Computed values

Q: What does r2SCAN give for LaAuO2 (10-10) (P63/mmc)?
A: The surface energy σ is 0.6 J/m^2.